DFT results

Formula & Symmetry & Method & Remark & Highest Γ-point phonon frequency [cm⁻¹] \\
\hline
La4Ir2Rh & C2/m & PET-OMat-S (machine-learned potential) & without LO-TO splitting & 142 \\
BaIr$_2$Sn$_2$ & Fddd, no. 70 & DFT (PBEsol) & without LO-TO splitting & 231 \\
V$_3$Ru$_2$ & P4/mmm, no. 123 & MACE-MPA-0 (machine-learned potential) & without LO-TO splitting & 303 \\
TaCu & P4/nmm & PET-MAD-S 1.6 (machine-learned potential) & without LO-TO splitting & 229 \\
ThPtIn & P-62m & PET-OMat-S (machine-learned potential) & without LO-TO splitting & 161 \\
PtPd$_4$Cu$_4$ & I4/mmm, no. 139 & PET-OMat-S (machine-learned potential) & without LO-TO splitting & 202 \\
CsRb$_3$Au$_4$ & R$\bar{3}$m, no. 166 & DFT (PBEsol) & without LO-TO splitting & 80 \\
CoAg$_2$Cu & R3m, no. 160 & EAM (force field) & without LO-TO splitting & 252 \\
FePd$_5$Cu$_6$ & Immm, no. 71 & MACE-MPA-0 (machine-learned potential) & without LO-TO splitting & 217 \\
Na$_2$HgF$_4$ & C2/m, no. 12 & DFT (PBEsol) & without LO-TO splitting & 426 \\
MgNiP & P4/nmm, no. 129 & MACE-MPA-0 (machine-learned potential) & without LO-TO splitting & 320 \\
NiAgCu2 & I4/mmm & EAM (force field) & without LO-TO splitting & 237 \\
Sc$_3$Ru$_2$Ir & P4/mmm, no. 123 & PET-OMAD-S (machine-learned potential) & without LO-TO splitting & 305 \\
NbIr$_8$ & I4/mmm, no. 139 & MACE-MPA-0 (machine-learned potential) & without LO-TO splitting & 193 \\
TiRu$_2$Ni$_3$Al$_4$ & P4mm, no. 99 & SevenNet-l3i5 (machine-learned potential) & without LO-TO splitting & 440 \\
CrRu$_5$ & Cm, no. 8 & r2SCAN meta-GGA & without LO-TO splitting & 284 \\
Co2CuAl4 & I4/mmm & DFT (PBEsol) & without LO-TO splitting & 320 \\
NbNi$_2$Al$_3$ & P4/mmm, no. 123 & PET-OMat-S (machine-learned potential) & without LO-TO splitting & 346 \\
Fr$_2$NbBr$_6$ & Fm$\bar{3}$m, no. 225 & DFT (PBEsol) & without LO-TO splitting & 231 \\
Hf$_2$Au$_3$ & P4/nmm, no. 129 & DFT (PBEsol) & without LO-TO splitting & 167 \\
TiTaMoIr & F$\bar{4}$3m, no. 216 & DFT (PBEsol) & without LO-TO splitting & 250 \\
Co3Pt4Ni2 & C2/m & DFT (PBEsol) & without LO-TO splitting & 244 \\
VAu$_8$ & I4/mmm, no. 139 & MACE-MPA-0 (machine-learned potential) & not the ground state; without LO-TO splitting & 139 \\
Zn$_2$HfO$_4$ & Pbam, no. 55 & DFT (PBEsol) & without LO-TO splitting & 693 \\
ScTi2Fe3 & P4/mmm & MACE-MPA-0 (machine-learned potential) & without LO-TO splitting & 314 \\
CdSn$_5$Se$_6$ & C2/m, no. 12 & DFT (PBEsol) & without LO-TO splitting & 143 \\
Hf$_2$IrSi$_2$ & P4/mbm, no. 127 & PET-MAD-S 1.6 (machine-learned potential) & without LO-TO splitting & 439 \\
ScPtSn & P6$_3$mc, no. 186 & DFT (PBEsol) & without LO-TO splitting & 234 \\
Nb$_2$In$_5$ & P4/mbm, no. 127 & PET-OMAD-S (machine-learned potential) & without LO-TO splitting & 213 \\
Sr$_2$RuGa$_3$ & P6$_3$/mmc, no. 194 & PET-OMAD-S (machine-learned potential) & without LO-TO splitting & 205 \\
SrMg2Ag4 & I4/mmm & DFT (PBEsol) & without LO-TO splitting & 354 \\
CoAgCu$_4$ & P4mm, no. 99 & PET-OMat-S (machine-learned potential) & without LO-TO splitting & 248 \\